Simulation summary

Ta (tantalum) (#229), Br at a vacancy trap site, exposed to Br₂ gas at 1 bar, equilibrium vacancy population, compound formation suppressed
functional: r2SCAN+rVV10 on rescaled r2SCAN geometries
remark: not checked against measurements
log10 of the solubility in Br atoms per host atom (100 °C): -28.2
log10 of the solubility in Br atoms per host atom (400 °C): -16.9
log10 of the solubility in Br atoms per host atom (800 °C): -11.6